Formula & Space group & Functional & Result \\
\hline
GeInZr$_4$ & P4/mcc & r²SCAN & minimum Ge–Ge interatomic distance 2.78 Å; minimum In–In interatomic distance 2.78 Å; minimum Zr–Ge interatomic distance 2.86 Å \\
Pt$_4$Sc$_3$Ti & I4/mmm & r²SCAN & minimum Sc–Pt interatomic distance 2.77 Å; minimum Ti–Pt interatomic distance 2.77 Å \\
Co$_2$F$_7$KTl$_2$ & C2 & r2SCAN+U & minimum Co–F interatomic distance 2.02 Å; minimum Tl–F interatomic distance 2.72 Å; minimum K–F interatomic distance 2.84 Å \\
monoclinic KZn2AsH2 & P2_1/m & r²SCAN & minimum Zn–H interatomic distance 1.75 Å; minimum Zn–As interatomic distance 2.52 Å; minimum K–H interatomic distance 2.90 Å \\
Ga$_{13}$Rh$_2$ & P$\bar{1}$ & r²SCAN & minimum Rh–Ga interatomic distance 2.46 Å; minimum Ga–Ga interatomic distance 2.55 Å \\
Cl$_3$La$_6$PtRu$_2$ & C2/m & r2SCAN+rVV10 & minimum La–Ru interatomic distance 2.81 Å; minimum La–Pt interatomic distance 2.92 Å; minimum La–Cl interatomic distance 3.16 Å \\
CeO$_6$Sr$_2$Zr & P2$_1$/c & r²SCAN & minimum Zr–O interatomic distance 2.11 Å; minimum Ce–O interatomic distance 2.25 Å; minimum Sr–O interatomic distance 2.50 Å \\
BaHgSbH & P3m1 & r2SCAN+rVV10 & minimum Hg–H interatomic distance 1.90 Å; minimum Ba–H interatomic distance 2.76 Å; minimum Hg–Sb interatomic distance 2.83 Å \\
Ag3RuF8 & C222 & r²SCAN & minimum Ru–F interatomic distance 1.90 Å; minimum Ag–F interatomic distance 2.11 Å \\
CaMg$_3$O$_{12}$Si$_4$ & C2 & r²SCAN & minimum Si–O interatomic distance 1.59 Å; minimum Mg–O interatomic distance 2.01 Å; minimum Ca–O interatomic distance 2.28 Å \\
AsBi$_2$La$_4$Sb & P2/m & r2SCAN+rVV10 & minimum La–As interatomic distance 3.16 Å; minimum La–Sb interatomic distance 3.23 Å; minimum La–Bi interatomic distance 3.26 Å \\
Br$_8$InPu$_2$Rb & P2/m & r2SCAN+rVV10 & minimum Pu–Br interatomic distance 2.81 Å; minimum In–Br interatomic distance 3.21 Å; minimum Rb–Br interatomic distance 3.32 Å \\
NiCu3 & P4/mmm & r²SCAN & minimum Ni–Cu interatomic distance 2.48 Å; minimum Cu–Cu interatomic distance 2.51 Å \\
Al$_2$CuZr & R$\bar{3}$m & r²SCAN & minimum Cu–Al interatomic distance 2.50 Å; minimum Zr–Al interatomic distance 2.98 Å; minimum Zr–Cu interatomic distance 3.05 Å \\
GeNi$_3$ & P6$_3$/mmc & r²SCAN & minimum Ni–Ni interatomic distance 2.48 Å; minimum Ni–Ge interatomic distance 2.49 Å \\
KNaSi2O5 & P21/c & r²SCAN & minimum Si–O interatomic distance 1.56 Å; minimum Na–O interatomic distance 2.25 Å; minimum K–O interatomic distance 2.76 Å \\